First-principles data

When the band of the Al-O stretch of OH bonded to two Al (one mode per cell) at the reacting site after the step O-HfCl3* + H2O → O-HfCl2(OH)* + HCl (earlier: HfCl4 binds at O-H and loses Cl as HCl) on (0001)-oriented α-Al₂O₃ with a hydroxylated surface (15.3 bridging OH sites/nm²) (simulation cell of 1.4 nm²) is calculated with rev-vdW-DF2 (remark: the product may have lower forms), the average length of the bonds undergoing the stretching vibration is 1.811 Å.

We ran rev-vdW-DF2 on the band of the O-H stretch of OH bonded to Hf and Si (one mode per cell) at the reacting site after the step O-HfCl3* + MeNH2 → O-HfCl2(NHMe)* + HCl (earlier: HfCl4 binds at O-H and loses Cl as HCl) on α-cristobalite SiO2(101) with 4.9 single silanols per nm² (1.6 nm² cell) (remark: the product may have lower forms) and found that its average length of the bonds undergoing the stretching vibration is 0.981 Å.

We ran r2SCAN+rVV10 on the band of the Mo-O stretch of O bonded to Cu and Mo (one mode per cell) at the reacting site after the step MoO2Cl2 → MoO2Cl* + Cl* on pristine Cu(110) (simulation cell of 1.1 nm²) (remark: the product may have lower forms) and found that its average length of the bonds undergoing the stretching vibration is 1.739 Å and its interatomic force constant along the bond axis, from the Cartesian Hessian is 34.6 eV/Å².

We ran r2SCAN+rVV10 on the band of the N-H stretch of hydrogen-bonded NH bonded to two Si (one mode per cell) at the reacting site after the step N-H* + SiMe3(NMe2) → N-SiMe3* + HNMe2 on β-phase Si₃N₄ (101̄0) surface with areal densities of 4.5 NH₂/nm² and 4.5 NH/nm² (simulation cell of 1.3 nm²) (remark: the product may have lower forms) and found that its average length of the bonds undergoing the stretching vibration is 1.025 Å, its interatomic force constant along the bond axis, from the Cartesian Hessian is 36.9 eV/Å² and its d(H···N) is 2.12 Å.